Calculated properties

Crystal	System	Functional	Remark	Transition level ε(0/-1) measured down from the CBM [eV]	Transition level ε(0/-1) measured from the VBM [eV]
N_O defect in amorphous InGaZnO4 with a low mass density of 5.24 g cm⁻³	site: O, original bond lengths: O–Zn 2.02 and 2.04 Å, O–In 2.22 and 2.23 Å	HSE06 (relaxed in HSE06)	a learned potential made the glass; not checked against measurements, and a related check on crystals missed; one site in one model	1.30	1.42